Calculated properties

According to r²SCAN on HSE06 geometries, Lu on Hf's site next to Si on Hf's site in monoclinic HfO2 (P21/c) (charge 0, spin 1/2, about C1 symmetry, nucleus: Hf with 7 O at 2.05 to 2.23 Å, 2.16 Å from the atom with the most spin) (remark: a lower, rearranged state exists; the isotropic part lacks core polarization) has an isotropic hyperfine coupling constant of ¹⁷⁷Hf of -9.74 MHz and a dipolar ¹⁷⁷Hf hyperfine coupling constant T (A∥ = a_iso + 2T) of -0.47 MHz.